With MACE-MPA-0 (machine-learned potential), we obtain for TiCo2Ga (space group No. 123) a C44 of 96.71 GPa, a Poisson's ratio from the Hill-averaged bulk and shear moduli of 0.313, a polycrystalline P-wave velocity of 5.879 km s⁻¹, a speed of sound (shear waves, polycrystal) of 3.066 km s⁻¹ and a Debye temperature (elastic) of 440.8 K.
With SevenNet-l3i5 (machine-learned potential), we obtain for Hf2ZrSnSe8 (space group No. 160) a V/N of 25 A^3/atom.
Calculations on ZrSiO4 (space group F-43m) (on the lattice of TiSiO4) with rigid-ion Morse (force field) yield a C11 of 205.6 GPa, a C12 of 256.5 GPa and a C44 of -39.66 GPa.
Calculations on NiAg (space group R-3m) (on the lattice of NiCu) with PBE yield a total magnetic moment per atom of 0.1 μB per atom.
With PBEsol, we obtain for an isolated sheet of MoReSe4 a work function Φ of 4.3 eV.
With r2SCAN, we obtain for Ag3Cu3Sn2 (space group No. 6) (+2.4% biaxial strain in the (001) plane, other dimensions held) an average nearest-neighbor distance of 2.721 Å, a shortest center-to-vertex distance in the Cu coordination polyhedron of 2.602 Å and a maximum distance from Cu to its first-shell neighbors of 3.464 Å.
Calculations on elpasolite Cs2LiLaCl6 (space group Fm-3m) with PBE yield a calculated VBM–CBM gap of 4.6 eV.
With PBE, we obtain for MgCoO2 (space group Pmn21) (remark: not the ground state) a total magnetic moment per atom of 0.8 μB per atom.